Computed values

r2SCAN-D4/SMD//B3LYP-D4 gives the aqueous cleavage of the Sn-O bond of Sn(OH)3-OIn(OH)2(H2O) (a cluster model of an oxide of In, Ga, Zn or Sn, such as IGZO or ITO) by HF with H3O⁺ (3 further explicit waters, etchant at 1 mol/L, its parts already together, a path on which the metal first binds the new group) (remark: this method missed its lab check; the change with temperature is unreliable; the metal has fewer neighbors than in many solids, so may react far more easily than its film; the metal may hold too few waters; ωB97M-V's barriers on metals are below measured ones; forms with a further bridge, which can be much lower, were left out) a decadic logarithm of the Eyring–Polanyi rate per bond in s⁻¹ at 80 °C with the pre-formed etchant complex at 1 mol dm⁻³ of 4.3.
ωB97M-V/C-PCM//B3LYP-D4 gives the aqueous cleavage of the Sn-O bond of Sn(OH)3-OSi(OH)3 (a cluster model of a silicate of Sn) by HCl (3 further explicit waters, etchant at 1 mol/L, its parts already together, a path on which the metal first binds the new group) (remark: this method missed its lab check; the change with temperature is unreliable; the metal has fewer neighbors than in many solids, so may react far more easily than its film; the metal may hold too few waters; ωB97M-V's barriers on metals are below measured ones; forms with a further bridge, which can be much lower, were left out) a decadic logarithm of the Eyring–Polanyi rate per bond in s⁻¹ at 80 °C with the pre-formed etchant complex at 1 mol dm⁻³ of 4.0.
PBE0-D3(BJ)/SMD//B3LYP-D4 gives neutral hydrolysis of the Si–C bond of the SiC or SiCO model cluster Si(OH)F2-CH2SiH3 in water (3 further explicit waters, in pure water, associative path) (remark: this method missed its lab check; the change with temperature is unreliable) a log10 of the pseudo-first-order Eyring rate constant per bond in s⁻¹ at 80 °C in pure water of -12.0 and a log10 of the pseudo-first-order Eyring rate constant per bond in s⁻¹ at 160 °C in pure water of -9.0.
r2SCAN-D4/SMD//B3LYP-D4 gives aqueous Ge-H hydrolysis of the SiGe model cluster GeH(SiH3)(OH)-H by H2O (3 further explicit waters, in pure water, direct path with no adduct) (remark: this method missed its lab check; the change with temperature is unreliable; ωB97M-V's barriers for Ge and SiGe are far above those from measured etch rates) a log10 of the pseudo-first-order Eyring rate constant per bond in s⁻¹ at 80 °C in pure water of -8.4 and a log10 of the pseudo-first-order Eyring rate constant per bond in s⁻¹ at 160 °C in pure water of -5.9.
LC-ωPBE-D3(BJ)/SMD//B3LYP-D4 gives Si–O bond cleavage in SiF3-OSi(OH)2F (a cluster model of SiO2) by HF2⁻ in aqueous solution (3 further explicit waters, etchant at 1 mol/L, associative path) (remark: this method missed its lab check; the change with temperature is unreliable) a decadic logarithm of the Eyring–Polanyi rate per bond in s⁻¹ at 80 °C with etchant at 1 mol dm⁻³ of 9.0.
ωB97M-V/C-PCM//B3LYP-D4 gives Si-C bond breaking by HF in the water-solvated Si(OSiH3)2(OH)-CH3 cluster model of a low-permittivity organosilicate (3 further explicit waters, etchant at 1 mol/L, associative path) (remark: this method missed its lab check; the change with temperature is unreliable) a decadic logarithm of the Eyring–Polanyi rate per bond in s⁻¹ at 80 °C with etchant at 1 mol dm⁻³ of -14.9.
LC-ωPBE-D3(BJ)/SMD//B3LYP-D4 predicts that acid hydrolysis of the In–P bond in the InP cluster model In(OH)2(H2O)-PH2 by aqueous H3O⁺ (3 further explicit waters, etchant at 1 mol/L, hydrolysis) (remark: this method missed its lab check; the change with temperature is unreliable; the metal has fewer neighbors than in many solids, so may react far more easily than its film; the metal may hold too few waters; ωB97M-V's barriers on metals are below measured ones) has a decadic logarithm of the Eyring–Polanyi rate per bond in s⁻¹ at 80 °C with etchant at 1 mol dm⁻³ of 1.2 and a decadic logarithm of the Eyring–Polanyi rate per bond in s⁻¹ at 160 °C with etchant at 1 mol dm⁻³ of 3.3.
LC-ωPBE-D3(BJ)/SMD//B3LYP-D4 gives the aqueous cleavage of the Si-F bond of Si(OSiH3)2(OH)-F (a cluster model of fluorinated SiO2) by water (helped by HF) (3 further explicit waters, etchant at 1 mol/L, associative path) (remark: this method missed its lab check; the change with temperature is unreliable) a decadic logarithm of the Eyring–Polanyi rate per bond in s⁻¹ at 80 °C with etchant at 1 mol dm⁻³ of -0.5.
PBE0-D3(BJ)/SMD//B3LYP-D4 gives the aqueous cleavage of the Sn-O bond of Sn(OH)3-OIn(OH)2(H2O) (a cluster model of an oxide of In, Ga, Zn or Sn, such as IGZO or ITO) by HF2⁻ (3 further explicit waters, etchant at 1 mol/L, a path on which the metal first binds the new group) (remark: this method missed its lab check; the change with temperature is unreliable; the metal has fewer neighbors than in many solids, so may react far more easily than its film; the metal may hold too few waters; ωB97M-V's barriers on metals are below measured ones; forms with a further bridge, which can be much lower, were left out) a decadic logarithm of the Eyring–Polanyi rate per bond in s⁻¹ at 80 °C with etchant at 1 mol dm⁻³ of 5.0.
PBE0-D3(BJ)/SMD//B3LYP-D4 gives Ge–H bond scission by HF2⁻(aq) in the Ge(GeH3)3-H cluster model of germanium (3 further explicit waters, etchant at 1 mol/L, direct path with no adduct) (remark: this method missed its lab check; the change with temperature is unreliable; ωB97M-V's barriers for Ge and SiGe are far above those from measured etch rates) a decadic logarithm of the Eyring–Polanyi rate per bond in s⁻¹ at 80 °C with etchant at 1 mol dm⁻³ of -8.8.
PBE0-D3(BJ)/SMD//B3LYP-D4 predicts that the Si(SiH3)2(OH)-GeH3 + HO2⁻ reaction in aqueous solution (Si–Ge bond oxidation, SiGe cluster model) (3 further explicit waters, etchant at 1 mol/L, multistep oxidation) (remark: this method missed its lab check; the change with temperature is unreliable; ωB97M-V's barriers for Ge and SiGe are far above those from measured etch rates) has a decadic logarithm of the Eyring–Polanyi rate per bond in s⁻¹ at 80 °C with etchant at 1 mol dm⁻³ of 7.6.
LC-ωPBE-D3(BJ)/SMD//B3LYP-D4 gives the Si-N bond-breaking reaction in wet etching of silicon nitride (modeled as a Si(OH)3-NHSiH3 cluster) by aqueous OH⁻ with N(CH3)4⁺ (3 further explicit waters, etchant at 1 mol/L, its parts already together, associative path) (remark: this method missed its lab check; the change with temperature is unreliable; ωB97M-V's Si-N barriers are far below those from measured etch rates) a decadic logarithm of the Eyring–Polanyi rate per bond in s⁻¹ at 80 °C with the pre-formed etchant complex at 1 mol dm⁻³ of 3.9.
r2SCAN-D4/SMD//B3LYP-D4 gives H3PO4-assisted hydrolysis of the Si–N bond in the silicon nitride cluster model SiF3-NHSiH3 in aqueous solution (3 further explicit waters, etchant at 1 mol/L, associative path) (remark: this method missed its lab check; the change with temperature is unreliable; ωB97M-V's Si-N barriers are far below those from measured etch rates) a decadic logarithm of the Eyring–Polanyi rate per bond in s⁻¹ at 80 °C with etchant at 1 mol dm⁻³ of 6.9 and a decadic logarithm of the Eyring–Polanyi rate per bond in s⁻¹ at 160 °C with etchant at 1 mol dm⁻³ of 7.0.
PBE0-D3(BJ)/SMD//B3LYP-D4 gives the oxidative attack of the HO2⁻ ion in water on the Si–Si bond of SiH2-Si at a (100)-type edge of the hydrogen-terminated Si10 cage model of silicon (3 further explicit waters, etchant at 1 mol/L, multistep oxidation) (remark: this method missed its lab check; the change with temperature is unreliable) a decadic logarithm of the Eyring–Polanyi rate per bond in s⁻¹ at 80 °C with etchant at 1 mol dm⁻³ of 5.3.
PBE0-D3(BJ)/SMD//B3LYP-D4 gives Ge–O bond cleavage in GeH2(SiH3)-OH (a cluster model of SiGe) by H2O2 in aqueous solution with the reagent's O–O bond left intact (3 further explicit waters, etchant at 1 mol/L, associative path) (remark: this method missed its lab check; the change with temperature is unreliable) a decadic logarithm of the Eyring–Polanyi rate per bond in s⁻¹ at 80 °C with etchant at 1 mol dm⁻³ of -1.4.
r2SCAN-D4/SMD//B3LYP-D4 gives the wet-etch step in which HF(aq) and H3O⁺(aq) together cleave the Si-O bond of Si(OH)3-OB(OH)2 (model cluster for borosilicate glass) (3 further explicit waters, etchant at 1 mol/L, its parts already together, associative path) (remark: this method missed its lab check; the change with temperature is unreliable) a decadic logarithm of the Eyring–Polanyi rate per bond in s⁻¹ at 80 °C with the pre-formed etchant complex at 1 mol dm⁻³ of 3.4.
ωB97M-V/C-PCM//B3LYP-D4 predicts that the reaction of HCl with GeH2(SiH3)–SiH3 (model compound for SiGe) that cleaves the Ge–Si linkage in aqueous solution (3 further explicit waters, etchant at 1 mol/L, its parts already together, direct path with no adduct) (remark: this method missed its lab check; the change with temperature is unreliable; ωB97M-V's barriers for Ge and SiGe are far above those from measured etch rates) has a decadic logarithm of the Eyring–Polanyi rate per bond in s⁻¹ at 80 °C with the pre-formed etchant complex at 1 mol dm⁻³ of -12.2.
PBE0-D3(BJ)/SMD//B3LYP-D4 gives H3PO4-assisted hydrolysis of the Si–N bond in the silicon nitride cluster model Si(NH2)3-N(SiH3)2 in aqueous solution (3 further explicit waters, etchant at 1 mol/L, associative path) (remark: this method missed its lab check; the change with temperature is unreliable; probably overstates the barrier, as another protonated group would leave first; ωB97M-V's Si-N barriers are far below those from measured etch rates) a decadic logarithm of the Eyring–Polanyi rate per bond in s⁻¹ at 80 °C with etchant at 1 mol dm⁻³ of -0.8 and a decadic logarithm of the Eyring–Polanyi rate per bond in s⁻¹ at 160 °C with etchant at 1 mol dm⁻³ of 1.9.
r2SCAN-D4/SMD//B3LYP-D4 predicts that Ge cluster model Ge(GeH3)3-GeH3 undergoing Ge-Ge oxidation by peroxyacetic acid in water (3 further explicit waters, etchant at 1 mol/L, one-step oxidation) (remark: this method missed its lab check; the change with temperature is unreliable; B3LYP-D4 and ωB97M-V disagree, so the saddle may be misplaced; ωB97M-V's barriers for Ge and SiGe are far above those from measured etch rates) has a decadic logarithm of the Eyring–Polanyi rate per bond in s⁻¹ at 80 °C with etchant at 1 mol dm⁻³ of -2.4.
DLPNO-CCSD(T)/CBS//B3LYP-D4 plus ωB97M-V/SMD solvation gives the aqueous cleavage of the Si-O bond of Si(OH)3-OSi(OH)3 (a cluster model of SiO2) by OH⁻ (no further explicit waters, etchant at 1 mol/L, associative path) (remark: this method missed its lab check; the change with temperature is unreliable; with so few waters the separated reactants lie too high, so the etchant seems too reactive) a decadic logarithm of the Eyring–Polanyi rate per bond in s⁻¹ at 80 °C with etchant at 1 mol dm⁻³ of 6.7.
r2SCAN-D4/SMD//B3LYP-D4 predicts that the Si(OH)3-NH2 + H3PO4 reaction in water (Si–N bond breaking, silicon nitride cluster model) (4 further explicit waters, etchant at 1 mol/L, associative path) (remark: this method missed its lab check; the change with temperature is unreliable; ωB97M-V's Si-N barriers are far below those from measured etch rates) has a decadic logarithm of the Eyring–Polanyi rate per bond in s⁻¹ at 80 °C with etchant at 1 mol dm⁻³ of 9.8 and a decadic logarithm of the Eyring–Polanyi rate per bond in s⁻¹ at 160 °C with etchant at 1 mol dm⁻³ of 10.4.
PBE0-D3(BJ)/SMD//B3LYP-D4 predicts that the aqueous cleavage of the Si-As bond of SiH2(OH)-AsH2 (a cluster model of arsenic-doped silicon) by HF2⁻ (3 further explicit waters, etchant at 1 mol/L, associative path) (remark: this method missed its lab check; the change with temperature is unreliable) has a decadic logarithm of the Eyring–Polanyi rate per bond in s⁻¹ at 80 °C with etchant at 1 mol dm⁻³ of 4.5.
ωB97M-V/C-PCM//B3LYP-D4 gives the reaction of HF with Al(OH)2(H2O)–SbH2 (model compound for AlSb) that cleaves the Al–Sb linkage in aqueous solution (3 further explicit waters, etchant at 1 mol/L, a path on which the metal first binds the new group) (remark: this method missed its lab check; the change with temperature is unreliable; the metal has fewer neighbors than in many solids, so may react far more easily than its film; the metal may hold too few waters; ωB97M-V's barriers on metals are below measured ones) a decadic logarithm of the Eyring–Polanyi rate per bond in s⁻¹ at 80 °C with etchant at 1 mol dm⁻³ of 6.6.
PBE0-D3(BJ)/SMD//B3LYP-D4 gives the silicon nitride wet-etch step in which aqueous H3O⁺ breaks the Si-N bond of the model cluster Si(OH)3-NHSiH3 by acid hydrolysis (3 further explicit waters, etchant at 1 mol/L, associative path) (remark: this method missed its lab check; the change with temperature is unreliable; ωB97M-V's Si-N barriers are far below those from measured etch rates) a decadic logarithm of the Eyring–Polanyi rate per bond in s⁻¹ at 80 °C with etchant at 1 mol dm⁻³ of 4.7 and a decadic logarithm of the Eyring–Polanyi rate per bond in s⁻¹ at 160 °C with etchant at 1 mol dm⁻³ of 4.2.